According to r2SCAN with a full core hole, an O atom (neighbours Ga at 1.82 Å (which has 4 O), Ga at 1.83 Å (4 O), In at 2.10 Å (5 O)) in a-InGaZnO4 (low density, 5.53 g/cc) (defect-free quenched configuration #8, spectral broadening 1 eV, measured ZnO peak used as the energy calibration standard) (remark: such values missed their lab check; a learned potential made the glass) has a leading-edge position of the O K-edge XAS at σ_abs = 0.25 Mb of 532.52 eV, a spectral centroid E_c of the oxygen K-edge absorption in the range 528 to 548 eV of 539.01 eV, a position of the 1st of 2 absorption peaks at the O K edge of 533.8 eV and an O K-edge NEXAFS peak energy (2nd peak out of 2) of 537.5 eV.

At the LAK with a full core hole on r2SCAN geometries level, an O atom (neighbours Ga at 1.91 Å (which has 4 O), Ga at 1.94 Å (5 O), Ga at 2.02 Å (4 O), Zn at 2.35 Å (4 O)) in a-GaZnO (Ga:Zn = 1:2) (defect-free, quenched sample 7, rearranged to a lower-energy structure, broadened by 1 eV, energy axis aligned to the experimental ZnO peak) (remark: such values missed their lab check; a learned potential made the glass) shows a leading-edge position of the O K-edge XAS at σ_abs = 0.25 Mb of 532.69 eV, a spectral centroid E_c of the oxygen K-edge absorption in the range 528 to 548 eV of 538.60 eV, a position of the 1st of 2 absorption peaks at the O K edge of 534.8 eV and an O K-edge NEXAFS peak energy (2nd peak out of 2) of 537.6 eV.

At the r2SCAN with a full core hole level, an O atom (neighbours Ga at 1.83 Å (which has 4 O), Zn at 1.92 Å (4 O), In at 2.09 Å (6 O)) in amorphous In-Ga-Zn-O (In:Ga:Zn = 2:3:1) (defect-free quenched configuration #7, spectral broadening 1 eV, measured ZnO peak used as the energy calibration standard) (remark: such values missed their lab check; a learned potential made the glass) shows a leading-edge position of the O K-edge XAS at σ_abs = 0.25 Mb of 532.22 eV, a spectral centroid E_c of the oxygen K-edge absorption in the range 528 to 548 eV of 538.52 eV, a position of the 1st of 2 absorption peaks at the O K edge of 534.0 eV and an O K-edge NEXAFS peak energy (2nd peak out of 2) of 536.6 eV.